Computed values

We ran GGA-PBE on ZrCs2PAs (100) (Immm) (7.8 Å thick film) and found that its mean distance to the nearest neighbour is 2.944 Å, its distance between the film's outermost nuclei is 6.073 Å and its shortest distance between two atoms is 2.433 Å.

We ran RPBE on Sn2AuNi (P-3m1) (remark: doubtful: it includes the strain energy of another functional's geometry) and found that its formation energy is -0.2 eV/atom.

When the (100) surface of LaPd2Sb2 (P4/nmm) (9.4 Å film) is calculated with GGA-PBE, the work function is 4.1 eV.

We ran PBE+D3(BJ) on a neutral Si vacancy (V_Si) (next to 4 Ge) in ordered Sn0.2Si0.3Ge0.5 (Cm) (periodic cell with 30 atoms) and found that its density of states within about 0.4 eV of the Fermi level is 0.236 states/eV per atom.

We ran LDA (VWN) on Pb3SnTe2S2 (P4/mmm) (remark: doubtful: it includes the strain energy of another functional's geometry) and found that its energy of mixing from Pb3SnS4 and Pb3SnTe4 in the P4/mmm structure is 86.29 meV/atom.

We ran GGA-PBEsol on As substituting for Si in NiSi2 (Immm) (under +2% of biaxial strain in the (110) plane, 1 in 16) and found that its lattice constant a is 3.787 Å, its lattice constant b is 3.887 Å, its lattice constant c is 5.497 Å, its mean distance from the doped site to its 4 nearest neighbours is 2.415 Å and its change in volume per atom is 1.026 %.

We ran r2SCAN+D3(BJ) on Ga3PAs2 (10-10) (P63mc) (10.2 Å thick film) and found that its ionization energy is 5.2 eV.

We ran GGA-PBEsol on GaAl2As3 (100) (I-4m2) (10.0 Å thick film) and found that its computed smallest direct gap is 1.201 eV.